Q: What does MVS give for LaGeTaO6 (P-31c) (remark: doubtful)?
A: The hole mass (harmonic mean over directions) is 4.986 m_e.